Calculated properties

Sc2SiP [Cmcm] / r²SCAN / E_f -1.27 eV atom⁻¹